{"compound": "orthorhombic PdAu (100) surface", "space_group": "Pmma", "system": "t_film = 11.7 Å", "method": "HSE06 hybrid DFT", "remark": "doubtful: the k-mesh, or the interpolation on it, may be too coarse", "work function [eV]": 5.33}
{"compound": "tetragonal CaBi (110) surface", "space_group": "P4/mmm", "system": "t_film = 5.2 Å", "method": "DFT (PBEsol)", "work function [eV]": 3.57}
{"compound": "trigonal YScPd2Ga2 (11-20) surface", "space_group": "P-3m1", "system": "t_film = 6.6 Å", "method": "DFT (PBEsol)", "work function [eV]": 4.04}
{"compound": "trigonal Rh7Ni2 (0001) surface", "space_group": "P-31m", "system": "t_film = 12.8 Å", "method": "r2SCAN+rVV10", "work function [eV]": 5.14}